Task: estimate the RPBE ΔSCF on r2SCAN+rVV10 geometries result for a surface Pt atom (bonded to 9 Pt, and to Cl of the adsorbate; 0.1 Å above the adsorbate-free surface's top heavy atom) beside intact adsorbed MoO2Cl2 on adsorbate-free Pt(111) (at a coverage of 0.94/nm²) (remark: its lab check passed, but had no case like this; partly dissociated, with a bond stretched by over 18%).
Answer: Pt 4f7/2 binding energy (referenced to the Fermi level, calibrated to one measured line) 71.22 eV and ΔBE(Pt 4f7/2) vs. the substrate peak 0.16 eV